Calculated properties

hexagonal Co₃SnGe₂ [P6/mmm] by HSEsol -> min. optical phonon freq. at Γ (imag. as negative) 104.3 cm⁻¹
tetragonal HgTi₈ [I4/mmm] by PET-MAD-S 1.6 (machine-learned potential) -> min. optical phonon freq. at Γ (imag. as negative) 109.9 cm⁻¹